transition-state theory with Eckart tunneling on ωB97M-V//ωB97X-D3(BJ) gives gas-phase ligand exchange between WCl5 and SiH2I2 to form WCl4I and SiH2ClI (remark: not checked against measurements; strong spin-orbit coupling is left out) a log10 k_HPL at 100 °C (k in cm³/molecule/s) of -23.5, a log10 k_HPL at 200 °C (k in cm³/molecule/s) of -21.8, a log10 k_HPL at 300 °C (k in cm³/molecule/s) of -20.6 and a log10 k_HPL at 400 °C (k in cm³/molecule/s) of -19.8.
transition-state theory with Eckart tunneling on PW6B95-D3(BJ)//ωB97X-D3(BJ) gives the oxygen-transfer redox reaction MoOCl4(g) + CO(g) → MoCl4(g) + CO2(g) (remark: the same calculation in ωB97M-V missed its lab check on rates; needs a change of spin, so may be far slower; a far lower saddle may exist) a decadic logarithm of the infinite-pressure rate coefficient in cm³ s⁻¹ molecule⁻¹ for the singlet route at 100 °C of -34.3, a decadic logarithm of the infinite-pressure rate coefficient in cm³ s⁻¹ molecule⁻¹ for the singlet route at 200 °C of -30.0, a decadic logarithm of the infinite-pressure rate coefficient in cm³ s⁻¹ molecule⁻¹ for the singlet route at 300 °C of -27.1 and a decadic logarithm of the infinite-pressure rate coefficient in cm³ s⁻¹ molecule⁻¹ for the singlet route at 400 °C of -25.0.